Calculated properties

r2SCAN run on Σ5 (310)[001] symmetric tilt grain boundary in bcc Mo, pulled along its normal at 0 K with the lateral lattice held, 26-site bicrystal 3.2 Å across at its narrowest with boundaries 13 Å apart, 450 eV cutoff finished: mean lateral stress (at the highest normal stress, tension positive) = 19.1 GPa, shear stress on the boundary plane (at the highest normal stress) = 0.0 GPa
r2SCAN run on Te in place of Cu at a Σ5 symmetric tilt grain boundary in FCC Cu (boundary plane (210), tilt axis [001]), one Te atom per 0.14 nm² of boundary, pulled along its normal at 0 K with the lateral lattice held, 30-site bicrystal 3.6 Å across at its narrowest with boundaries 12 Å apart (remark: a rearranged structure's, as it gave way in part first, so it may depend much on the loading steps) finished: mean lateral stress (at the highest normal stress, tension positive) = 5.8 GPa, shear stress on the boundary plane (at the highest normal stress) = 0.0 GPa
r2SCAN run on Bi substituting for Al at the Σ7 (321)[-111] symmetric tilt grain boundary in fcc Al, one Bi atom per 0.30 nm² of boundary, pulled along its normal at 0 K with the lateral lattice held, 52-site bicrystal 4.9 Å across at its narrowest with boundaries 14 Å apart (remark: a rearranged structure's, as it gave way in part first, so it may depend much on the loading steps) finished: mean lateral stress (at the highest normal stress, tension positive) = 3.7 GPa, shear stress on the boundary plane (at the highest normal stress) = 0.0 GPa
r2SCAN run on perfect crystal of hcp Ru, pulled normal to (10-12) at 0 K with the lateral lattice held and no shear, in its smallest cell, which allows no slip finished: mean lateral stress (at the highest normal stress, tension positive) = 21.0 GPa
r2SCAN run on Σ7 (321)[-111] symmetric tilt grain boundary in fcc Au, pulled along its normal at 0 K with the lateral lattice held, 44-site bicrystal 5.1 Å across at its narrowest with boundaries 12 Å apart, 450 eV cutoff finished: mean lateral stress (at the highest normal stress, tension positive) = 10.8 GPa, shear stress on the boundary plane (at the highest normal stress) = 0.0 GPa
r2SCAN run on Zr substituting for Al at the Σ9 (221)[1-10] symmetric tilt grain boundary in CsCl-type NiAl, one Zr atom per 0.25 nm² of boundary, pulled along its normal at 0 K with the lateral lattice held, 56-site bicrystal 4.0 Å across at its narrowest with boundaries 14 Å apart (remark: a lower structure of the boundary may exist; a rearranged structure's, as it gave way in part first, so it may depend much on the loading steps) finished: mean lateral stress (at the highest normal stress, tension positive) = 13.0 GPa, shear stress on the boundary plane (at the highest normal stress) = 0.0 GPa
r2SCAN run on interstitial O at the Σ7 (321)[-111] symmetric tilt grain boundary in bcc W, one O atom per 0.38 nm² of boundary, pulled along its normal at 0 K with the lateral lattice held, 60-site bicrystal 5.5 Å across at its narrowest with boundaries 13 Å apart finished: mean lateral stress (at the highest normal stress, tension positive) = 14.7 GPa, shear stress on the boundary plane (at the highest normal stress) = 0.0 GPa